When the reaction between adsorbed cyclopentadienyl and an adsorbed oxygen atom on ruthenium (10-15) giving cyclo[CCHCHCHCH] and OH (both adsorbed) is calculated with RPBE//rev-vdW-DF2, the ETS − EIS, with the reactants adsorbed separately as the initial state is 1.85 eV.

When a Ga atom (bonded to 4 O at 1.84 to 1.91 Å) (the higher in coupling of 2 such) in In-Ga-Zn oxide (amorphous, 1:3:6 metal atomic ratio) (defect-free, quenched sample 3) is calculated with r²SCAN with semicore states (remark: such values missed their lab check; a learned potential made the glass), the ⁷¹Ga quadrupolar coupling constant C_Q is 13.5 MHz.

We ran spin-polarized r²SCAN+rVV10 on geometries relaxed without spin on a P4mm KNbO3(001) slab between two SrO-terminated SrRuO3(001) electrodes held at the same potential (17 cation planes thick, ending in NbO2, cubic perovskite SrRuO3 strained to fit the film, abrupt single-domain model) (remark: the same calculation in r2SCAN+rVV10 missed its lab check; carriers spilled into the film in r2SCAN+rVV10, so barriers and fields reflect a pinned band edge, not the interface; includes any change in the interface's bonding) and found that its electron barrier change ΔΦn upon polarization switching (away from the electrode minus toward it) is 0.49 eV.

When the reaction Ni* + N2H4(g) → Ni(N2H4)* at a top Ni atom (originally bonded to 5 Cl) on NiCl2 (10-14) surface (1.44 nm² cell) is calculated with HSE06-D3(BJ)//r²SCAN+rVV10 (remark: not checked against measurements), the reaction energy ΔE for taking up the ligand is -1.28 eV.